Compound & Space group & Functional & Result \\
\hline
trigonal LaMgPt2Si2 & P-3m1, No. 164 & r2SCAN & interband part of Im ε(ω) at a photon energy of 3 eV 8.9; interband part of Im ε(ω) at a photon energy of 5 eV 8.7 \\
LaNi3Pt2 & Cmmm & r2SCAN & interband part of Im ε(ω) at a photon energy of 0.5 eV 57; interband part of Im ε(ω) at a photon energy of 0.75 eV 46; interband part of Im ε(ω) at a photon energy of 1 eV 42; interband part of Im ε(ω) at a photon energy of 1.25 eV 37; interband part of Im ε(ω) at a photon energy of 1.5 eV 33; interband part of Im ε(ω) at a photon energy of 2 eV 25 \\
orthorhombic LaPt5Si2 & Immm, No. 71 & r2SCAN & interband part of Im ε(ω) at a photon energy of 0.5 eV 50; interband part of Im ε(ω) at a photon energy of 0.75 eV 46; interband part of Im ε(ω) at a photon energy of 1 eV 38; interband part of Im ε(ω) at a photon energy of 1.25 eV 27; interband part of Im ε(ω) at a photon energy of 1.5 eV 25; interband part of Im ε(ω) at a photon energy of 2 eV 20 \\
RhPtZn2 & Fm-3m & r2SCAN & interband part of Im ε(ω) at a photon energy of 0.5 eV 13; interband part of Im ε(ω) at a photon energy of 0.75 eV 15; interband part of Im ε(ω) at a photon energy of 1 eV 18; interband part of Im ε(ω) at a photon energy of 1.25 eV 21; interband part of Im ε(ω) at a photon energy of 1.5 eV 21; interband part of Im ε(ω) at a photon energy of 2 eV 20 \\